{"formula": "MgCd2Zn3Te6", "sg": "Pmm2", "case": "As replacing Te (AsTe) (site 3 of 6), 1 of 12 replaced", "xc": "DFT (r2SCAN)", "lattice constant a [Å]": 4.424, "lattice constant b [Å]": 4.424, "lattice constant c [Å]": 18.95, "mean distance from the doped site to its 4 nearest neighbours [Å]": 2.439, "change in volume per atom [%]": -2.056}
{"formula": "BaCeN2", "sg": "P63/mmc", "case": "(11-20) surface, 3.6 Å film", "xc": "hybrid DFT (HSE06)", "electron affinity [eV]": 1.03}
{"formula": "Ti4N5", "sg": "I4/m", "case": "(100) surface, 13.2 Å film", "xc": "DFT (r2SCAN)", "mean distance to the nearest neighbour [Å]": 1.949, "distance between the film's outermost nuclei [Å]": 12.71, "shortest distance between two atoms [Å]": 1.820}
{"formula": "Sn2Pb2HgSe5", "sg": "Cm", "xc": "DFT (r2SCAN)", "remark": "doubtful: the cells may differ in a second way, such as a distortion that only some of them made, so their differences needn't come from the stated change", "volume [Å³/atom]": 27.9}